DFT results

γ-GaSe, vanadium at the gallium position (site 2 of 2), 12.5% V doping by LDA → total spin moment per cell 2 μ_B, largest local magnetic moment (spin contribution) 2.228 μ_B
In₇Te₁₀ (R32, No. 155), molybdenum at the tellurium position (MoTe) (site 3 of 5), 1/20 substitution by vdW-DF-cx → total spin moment per cell 4 μ_B, largest local magnetic moment (spin contribution) 3.763 μ_B
Mg₂TiO₄ (P4₁22, No. 91), arsenic at the magnesium position (AsMg) (6-fold site), 1/8 substitution by N12 → total spin moment per cell 1 μ_B, largest local magnetic moment (spin contribution) 0.448 μ_B
ordered AlP₀.₁₂₅As₀.₈₇₅ (R3, No. 146), neutral interstitial phosphorus (Pᵢ), 64-site supercell by HLE16 → total spin moment per cell 1 μ_B, largest local magnetic moment (spin contribution) 0.245 μ_B
YMnRuC₂ (I-4m2, No. 119), neutral ruthenium vacancy (VRu), 25-site supercell by PBEsol (remark: doubtful) → total spin moment per cell 2.873 μ_B
BaMnO₃ (R3m, No. 160), nitrogen at the oxygen position (NO) (site 3 of 3), 1/18 substitution by PBEsol → total spin moment per cell 5 μ_B, largest local magnetic moment (spin contribution) 2.350 μ_B
Ba3Cr2S6 (R-3c), La substituting for Ba, 1 in 12 by PBEsol (remark: not the ground state; doubtful: the moment doesn't fit the electron count, so bands are partly filled on this k-mesh) → total spin moment per cell 24.86 μ_B, largest local magnetic moment (spin contribution) 3.308 μ_B
SiO2 (I-42d), Cd substituting for Si, 1 in 16 by rMS-RPBEl → total spin moment per cell 2 μ_B, largest local magnetic moment (spin contribution) 0.320 μ_B